Q: What does PBEsol give for the clean TiN(100) surface with an adsorbed Au_5 cluster (before reaction with the surface) (remark: the same calculation in r2SCAN+rVV10 missed its lab check; a larger cell may hold a lower, longer shape)?
A: The energy of the heaped or upright form less the flat-lying form is 0.79 eV.

Q: What does r²SCAN with semicore states give for an O atom (bonded to 2 In and 1 Ga at 1.79 to 2.16 Å) in a-In–Ga–Zn–O with cation ratio In:Ga:Zn = 4:2:3 (melt-quench model no. 1, without defects) (remark: such values missed their lab check; a learned potential made the glass; the sign means little, as η is near 1)?
A: The ¹⁷O C_Q is -3.25 MHz.

Q: What does r²SCAN give for the Si_Zn defect in wurtzite zinc oxide (space group P63mc, No. 186) (net charge +2 e) (remark: such values missed their lab check)?
A: The ΔE_B(O 1s) relative to the perfect crystal (initial state, mean of 4 atoms 1.7 Å from the defect centre) is 1.71 eV and the initial-state O 1s core-level binding energy shift relative to the pristine crystal for an atom 3.2 Å from the defect center is 0.84 eV.

Q: What does a collision-limit estimate on CCSD(T)//PBE0-D3(BJ) give for the gas-phase reaction Co(MeCp)(cod) → Co(MeCp) + cod (cod: 1,5-cyclooctadiene) (remark: not checked against measurements; the program warned about an electronic state)?
A: The upper bound on log10(k∞/s⁻¹) at 200 °C is -17.4, the upper bound on log10(k∞/s⁻¹) at 300 °C is -10.7 and the upper bound on log10(k∞/s⁻¹) at 400 °C is -5.9.

Q: What does optB88-vdW//rev-vdW-DF2 give for MoO(C2H5)Cl3(ads) → MoO(C2H4)Cl3(ads) + H(ads) on the Mo(110) surface (remark: the same calculation in rev-vdW-DF2 missed its lab check; only an estimate, as no saddle converged)?
A: The transition-state energy relative to the adsorbed reactant is 0.19 eV.

Task: estimate the PBE0-D3(BJ)//ωB97X-D3(BJ) result for the ionizing collision of an electron with a free TaHF3 molecule producing TaF3 + H⁺ + 2e (remark: not checked against measurements).
Answer: thermodynamic threshold (T = 0 K) 16.27 eV

Q: What does r²SCAN + Landauer transport give for silicon replacing molybdenum at a (112)[1-10] symmetrical tilt boundary in C11b MoSi2 (boundary loaded with 1.22 solute atoms per nm²) (remark: this method missed its lab check on pure metals' clean boundaries; may not be converged; sensitive to the cell, as the crystal has few channels)?
A: The ΔRA relative to the clean boundary is 7.5 fΩ m², the areal resistance is 22.4 fΩ m², the mean electron reflection probability is 74.4 % and the conductance per area from the Landauer formula is 0.03324 ×10¹⁵ S/m².

Task: estimate the PBE0-D3(BJ)/SMD//B3LYP-D4 with no outer waters result for the aqueous conversion of [MoO3(C2H5O2)]⁻ (tetrahedral, singlet, ligand bound by 1 alcohol O, protonated at alcohol O) to [MoO2(C2H4O2)(OH)]⁻ (trigonal bipyramidal, singlet, ligand bound by 2 alcohol O) (balanced by liquid water; ligand, in any protonation state: ethylene glycol) (remark: not checked against measurements).
Answer: ΔG⦵ at 25 °C 10.3 kJ mol⁻¹

Q: What does PBE0-D3(BJ)//ωB97X-D3(BJ) give for the unimolecular gas-phase decomposition of SiH(SiH3)2 to SiH3SiH + SiH3 (remark: not checked against measurements)?
A: The ΔE_diss(0 K) is 2.74 eV.

Task: estimate the r²SCAN with semicore states result for an O atom (bonded to 3 In and 1 Zn at 2.01 to 2.36 Å) in amorphous In-Ga-Zn oxide (In:Ga:Zn = 10:1:1) (defect-free, quenched sample 1) (remark: such values missed their lab check; a learned potential made the glass).
Answer: ¹⁷O C_Q -2.69 MHz

Q: What does r²SCAN give for a nearest-neighbor C_O–V_O pair in HfO2 (hafnium oxide) (space group Pca21, No. 29) (most stable geometry for each charge state) (remark: not checked against measurements)?
A: The relaxation volume in charge state 0 is 4.7 Å^3, the rate of change of formation energy with (001) in-plane biaxial tensile strain at charge 0 is -4 meV/% and the ∂E_form/∂ε for [100] uniaxial loading with free lateral relaxation, tensile strain positive, charge 0 is 85 meV/%.

Q: What does ωB97X-D3(BJ) give for the insertion Al(CH3)3(g) + SiCl2(g) → Al(SiCl2CH3)(CH3)2(g)?
A: The R_Al–C (reacting bond in reactant 1) is 1.96 Å, the Mayer bond order of the reacting Al-C bond in the first reactant is 1.05 and the Hirshfeld stockholder charge of the first reactant's aluminum atom is 0.59 e.